Simulation summary

## amorphous InZnO_x (In/Zn = 1/2), H atom (of a hydroxyl; nearest O at 0.969 and 2.29 Å; its O has Zn at 2.03 Å (which has 5 O), Zn at 2.05 Å (4 O), In at 2.26 Å (6 O)) at interstitial H (charge +1; as a hydroxyl; nearest metals Zn at 2.4 Å, Zn at 2.4 Å, Zn at 2.5 Å, Zn at 2.6 Å and In at 2.8 Å)
DFT-r2SCAN results
remark: such values missed their lab check, which had only other elements; a learned potential made the glass
²H quadrupole coupling constant C_Q: 0.292 MHz
quadrupole asymmetry parameter η: 0.01

## amorphous InZnO_x (In/Zn = 1/1), H atom (neighbours Zn at 1.67 Å (which has 2 O), In at 1.91 Å (5 O); nearest O at 2.51 and 2.54 Å) at an O vacancy with one H 2.0 Å away (charge -1; as H on metal; the missing O was bonded to 3 In and 1 Zn; the metals nearest to the vacant site are Zn at 1.5 Å, In at 2.0 Å, In at 2.3 Å, In at 2.8 Å and In at 3.0 Å)
HSE06 on r²SCAN geometries results
remark: such values missed their lab check, which had only other elements; a learned potential made the glass; it may ionize in a larger cell; metals trap two of the electrons, and in HSE06 such forms are almost never as stable as charge +1; the sign means little, as η is near 1
²H quadrupole coupling constant C_Q: 0.043 MHz
quadrupole asymmetry parameter η: 0.99